Simulation summary

compound	system	method	remark	isotropic ²⁹Si hyperfine parameter A<sub>iso</sub> [MHz]	anisotropic ²⁹Si hyperfine constant b (A∥ = a + 2b) [MHz]
4H-SiC	carbon–scandium complex (C<sub>Si</sub>–Sc<sub>Si</sub>), 4H polytype, charge 0, spin 1/2, on the hexagonal site of Si and the quasi-cubic site of Si, about Cs symmetry, nucleus: Si with 4 C at 1.87 to 1.89 Å, 1.87 Å from the atom with the most spin	HSE06	the isotropic part lacks core polarization	29.8	0.66
diamond cubic Si	rhodium interstitial, charge +1, spin 1, about Td symmetry, nucleus: Si with 4 Si at 2.33 to 2.35 Å, 4.82 Å from the atom with the most spin, mean of 4 alike	PBEsol on HSE06 geometries	not a gapped ground state in this method; the isotropic part lacks core polarization	1.72	0.06